* O7Ta2Th (C2/m, no. 12): r²SCAN formation energy -3.44 eV per atom
* thorium monotelluride (P-6m2, no. 187): r2SCAN+rVV10 formation energy -1.25 eV per atom
* O3OsSr (Pnma, no. 62): r²SCAN formation energy -1.94 eV per atom
* AuLiNa2Te2 (Ibam, no. 72): r2SCAN+rVV10 formation energy -0.83 eV per atom
* Ga2O11Si4 (P1, no. 1): r²SCAN formation energy -2.71 eV per atom
* BiI3Xe (R3m, no. 160): r2SCAN+rVV10 formation energy -0.32 eV per atom
* NaInAl2Te4 (I422): r2SCAN+rVV10 formation energy -0.63 eV per atom
* Ca2MgTl3 (P4/mmm): r²SCAN formation energy -0.37 eV per atom
* LuPd4Al4 (P4/mmm): PBE formation energy -0.81 eV per atom
* KCuH2 (C2/c): r²SCAN formation energy -0.20 eV per atom
* KRu2B2 (I4/mmm): r²SCAN formation energy -0.07 eV per atom
* Ge2IrTh2 (C2/m, no. 12): r²SCAN formation energy -0.93 eV per atom
* InMgPt (F-43m, no. 216): r²SCAN formation energy -0.68 eV per atom
* FeRuTi2 (Fm-3m, no. 225): PBEsol formation energy -0.58 eV per atom
* ClI2Rh (Cmc21, no. 36): r2SCAN+rVV10 formation energy -0.54 eV per atom
* lead titanate (Imma, no. 74), NM calculation: r²SCAN formation energy -2.52 eV per atom; vs experiment: PbTiO3 (P4mm): formation enthalpy -2.4765 eV/atom (298 K)
* Pt3Ti (I4/mmm, no. 139): r²SCAN formation energy -0.91 eV per atom
* As3Rb3Zn2 (Amm2, no. 38): r²SCAN formation energy -0.35 eV per atom
* CuFSeSr (P4/nmm, no. 129): r²SCAN formation energy -2.26 eV per atom
* BaLi7Zn (Pmm2, no. 25): PBEsol formation energy 0.00 eV per atom
* MoO3·2H2O (P1, no. 1): r2SCAN+rVV10 formation energy -1.46 eV per atom; vs experiment: H2MoO4(H2O) (yellow, P21/c): formation enthalpy -331.4 kcal/mol (298 K)
* Ag2LuO4Sc (P2/m, no. 10): r²SCAN formation energy -2.47 eV per atom
* B3ClHf2 (P-3m1, no. 164): r2SCAN+rVV10 formation energy -1.28 eV per atom
* CsTlI2F4 (R-3m): r²SCAN formation energy -1.68 eV per atom